DFT results

| Crystal | Symmetry | Case | Theory | Remark | Result | experiment |
|---|---|---|---|---|---|---|
| SnGe3Te4 | Cm | - | PBEsol | - | lattice parameter a 12.05 angstrom; unit-cell edge length b 8.465 angstrom; lattice parameter c 4.279 angstrom | - |
| SiGeO4 | P21 | - | GLLB-SC | - | theoretical direct band gap 8.037 eV | - |
| Ba2LaCu2TaO8 | P4/mmm | neutral Ta-on-Cu antisite, 28-atom cell | r2SCAN | - | density of states within about 0.4 eV of the Fermi energy 0.110 states/eV per atom | - |
| HfTiN2 | P-6m2 | - | SevenNet-0 (machine-learned potential) | - | lowest Γ-point phonon frequency excluding acoustic modes (imaginary reported as negative) 162.6 cm⁻¹ | - |
| LiCu2P2 | I4/mmm | neutral Cu-on-Li antisite, 25-atom cell, from the pure elements | PET-OMAD-S (machine-learned potential) | - | defect formation enthalpy ΔH_f 1.95 eV | - |
| Zn2Al3 | C2/m | - | SevenNet-0 (machine-learned potential) | - | incompressibility 60 GPa | - |
| Al2AsP | P3m1 | - | PBE | doubtful: it includes the strain energy of another functional's geometry | formation energy from the elements -0.55 eV atom⁻¹ | - |
| CoCu2(110) | Fm-3m | 3.9 Å film | PBEsol | - | total magnetic moment per atom 0.67 Bohr magnetons per atom | - |
| Hf3ZrTi2N6 | P2/m | - | PBEsol | - | density of states within about 0.4 eV of the Fermi energy 0.362 states/eV per atom | - |
| NiBr2 | - | 2D slab | r2SCAN | - | lattice parameter a 3.665 angstrom; geometric thickness (center to center of the outermost atoms) 2.835 angstrom | - |
| beta-PbF2(111) | - | 13.8 Å film | PBE | - | specific surface energy 0.19 J/m^2 | - |
| Ge5SiC2 | P3m1 | - | GFN1-xTB (tight binding) | - | density of states within about 0.4 eV of the Fermi energy 0.107 states/eV per atom | - |
| AgRh3 | Pm-3m | - | PBEsol | - | density ρ 12.06 g/cm³; average distance from each atom to its closest neighbor 2.727 angstrom; lattice parameter a 3.857 angstrom; mean bond length at the Rh site for 12-fold coordination 2.727 angstrom; mean bond length at the Ag site for 12-fold coordination 2.727 angstrom | - |
| HfZrS4 | C2/m | - | PBE0@PBE | - | theoretical energy gap 2.29 eV | - |
| VNb2TaO8 | Cmm2 | - | WC | - | density of states within about 0.4 eV of the Fermi energy 0.491 states/eV per atom; near-E_F spin polarization 33.43 %; largest on-site spin moment 2.182 μ_B | - |
| rutile VO2 | P42/mnm | (100) surface, 11.4 Å film | PBEsol | doubtful | WF 5.80 eV | VO2 (P21/c): work function = 4.81 eV |